Simulation summary

With DFT (r2SCAN), we obtain for H interstitial defect in amorphous SnO2 (charge state +1, H forms a hydroxyl on an O with three Sn neighbours (2.16, 2.20, 2.48 Å), nearest other O 2.17 Å from H) (remark: a learned potential made the glass; this method's wavenumbers just missed their lab check) an O-H stretching frequency in the harmonic approximation of 3564 cm-1, an oxygen–hydrogen bond length of 0.977 Å and a q_Bader(H) of 0.62 e. With DFT (r2SCAN), we obtain for H_i defect in amorphous In-Ga-Mg oxide, cation ratio In:Ga:Mg = 1:1:1 (charge -1, hydroxyl O bonded to Mg at 1.97 and 2.05 Å and In at 2.12 Å, next O at 1.68 Å from H) (remark: a learned potential made the glass; this method's wavenumbers just missed their lab check) an O-H stretching frequency in the harmonic approximation of 3003 cm-1, an oxygen–hydrogen bond length of 1.003 Å and a q_Bader(H) of 0.64 e. Calculations on interstitial H in amorphous In-Sn oxide (In:Sn = 5:1) (charge -1, as a hydroxyl whose O is bonded to Sn at 2.14 Å, In at 2.20 Å, with the next O 1.88 Å from H) with DFT (r2SCAN) (remark: a learned potential made the glass; this method's wavenumbers just missed their lab check) yield an O-H stretching frequency in the harmonic approximation of 3356 cm-1, an oxygen–hydrogen bond length of 0.986 Å and a q_Bader(H) of 0.62 e. With DFT (r2SCAN), we obtain for H_i defect in amorphous In-Al-Zn oxide, cation ratio In:Al:Zn = 3:1:2 (-1 charge state, OH with O bonded to In×2 (2.13/2.14 Å), d(H···O) = 1.72 Å to the next O) (remark: a learned potential made the glass; this method's wavenumbers just missed their lab check) an O-H stretching frequency in the harmonic approximation of 3245 cm-1, an oxygen–hydrogen bond length of 0.986 Å and a q_Bader(H) of 0.61 e.